DFT results

Within GGA-PBEsol, Fe3Ni in C2/m is found to have a formation energy per atom of 0.07 eV/atom.
HfMn2P2 (hafnium manganese phosphide) in I4/mmm was studied in PET-OMat-S (machine-learned potential), where its formation energy per atom equals -0.82 eV/atom.
MgNb2C (magnesium niobium carbide) in R-3m was studied in OFR2, where its formation energy per atom equals -0.34 eV/atom.
alpha-copper indium selenide was studied in MS-B86bl (remark: doubtful: it includes the strain energy of another functional's geometry), where its formation energy per atom equals -0.37 eV/atom. Experiment gives it a formation enthalpy of -200 kJ/mol.
Within r²SCAN-L, intermetallic IrRh2Ga3 in P4/mmm (remark: doubtful: it includes the strain energy of another functional's geometry) is found to have a formation energy per atom of -0.57 eV/atom.
YZrCoNiAl in Pmm2 (m/n superlattice, m = 1, n = 1) was studied in DFT-LDA (remark: doubtful: it includes the strain energy of another functional's geometry), where its formation energy per atom equals -0.47 eV/atom.
ZrNbMo2SiGe in P21 (m/n superlattice, m = 2, n = 2) was studied in HSE, where its formation energy per atom equals -0.61 eV/atom.
Within AM05, C15 NbCo2 in Fd-3m (remark: doubtful: it includes the strain energy of another functional's geometry) is found to have a formation energy per atom of -0.20 eV/atom. Experiment gives it a formation enthalpy of -0.198 eV/atom (298 K).
Within MACE-MPA-0 (machine-learned potential), intermetallic Pd6CuAuIn2 in C2 (m/n superlattice, m = 1, n = 1) is found to have a formation energy per atom of -0.35 eV/atom.
Ga2Se2S in I41md was studied in HSE, where its formation energy per atom equals -0.71 eV/atom.
Within PET-MAD-S 1.6 (machine-learned potential), LaZr2Si in Cmcm is found to have a formation energy per atom of -0.47 eV/atom.
Within HSE, SrCu3Si in P4/nmm is found to have a formation energy per atom of -0.20 eV/atom.
SrCaNi2Sn2Ge4 in Aem2 (2 + 2 superlattice) was studied in PET-OMat-S (machine-learned potential), where its formation energy per atom equals -0.40 eV/atom.
Within DFT-LDA, CuCNSe in R3m (remark: doubtful: it includes the strain energy of another functional's geometry) is found to have a formation energy per atom of 0.32 eV/atom.
Within r²SCAN, MnNiN (manganese nickel nitride) in P2/m (m/n superlattice, m = 1, n = 1) (remark: doubtful: it includes the strain energy of another functional's geometry) is found to have a formation energy per atom of -0.15 eV/atom.
NiAs-type SnCu was studied in optPBE-vdW (remark: doubtful: it includes the strain energy of another functional's geometry), where its formation energy per atom equals 0.01 eV/atom.
intermetallic Ti2Rh in I4/mmm was studied in RPA@r²SCAN, where its formation energy per atom equals -0.62 eV/atom.
intermetallic HfZrCu2Sn4 in P4mm was studied in r²SCAN, where its formation energy per atom equals -0.27 eV/atom.
Within PET-OMat-S (machine-learned potential), Mg2HgAs2 (magnesium mercury arsenide) in P3m1 is found to have a formation energy per atom of -0.30 eV/atom.
Within r²SCAN-L, Nb2B3 (niobium boride) in Cmcm (remark: doubtful: it includes the strain energy of another functional's geometry) is found to have a formation energy per atom of -0.75 eV/atom.
Na2RhSbSe4 in P21/m (m/n superlattice, m = 2, n = 2) was studied in LAK (remark: doubtful: it includes the strain energy of another functional's geometry), where its formation energy per atom equals -0.71 eV/atom.
VRuNiPt in Pmmm was studied in MACE-MPA-0 (machine-learned potential), where its formation energy per atom equals -0.32 eV/atom.
Within vdW-DF-cx, YScN2 (yttrium scandium nitride) in P4/mmm (m/n superlattice, m = 1, n = 1) is found to have a formation energy per atom of -2.20 eV/atom.
ZrNi2Si2 in I4/mmm was studied in SevenNet-l3i5 (machine-learned potential), where its formation energy per atom equals -0.83 eV/atom.
TiSeHBr in R3m was studied in RPA@r²SCAN, where its formation energy per atom equals -0.99 eV/atom.
Pb2SeS in P-3m1 (3 + 3 superlattice) was studied in r²SCAN, where its formation energy per atom equals -0.68 eV/atom.
intermetallic Ta4Nb2Mo3W3 in R-3m (m/n superlattice, m = 1, n = 1) was studied in HSE, where its formation energy per atom equals 0.00 eV/atom.
Within GGA-PBEsol, MgAgHf2Zr2Pd2 in P4mm (m/n superlattice, m = 3, n = 3) is found to have a formation energy per atom of -0.41 eV/atom.
Within GGA-PBEsol, bismuth orthotantalate in P2/c is found to have a formation energy per atom of -2.31 eV/atom.
Within MS1, Ba2Sr2SeSTe2 in Pm (m/n superlattice, m = 2, n = 2) (remark: doubtful: it includes the strain energy of another functional's geometry) is found to have a formation energy per atom of -2.04 eV/atom.
intermetallic VAu2 in Immm was studied in r²SCAN (remark: doubtful: it relaxed to a cell whose proportions differ from the given one's by over 8%), where its formation energy per atom equals -0.13 eV/atom.
Within GGA-PBEsol, ordered La2Se1.5S1.5 in Pm (m/n superlattice, m = 1, n = 1) is found to have a formation energy per atom of -2.05 eV/atom.